DFT results

At the PET-OMat-S (machine-learned potential) level, WSiC2 [R3m] shows a bulk modulus B$_{0}$ of 216 GPa.
At the r2SCAN meta-GGA level, Cd1 Cu2 O4 Zn1 [#123] shows a bulk modulus B$_{0}$ of 178 GPa.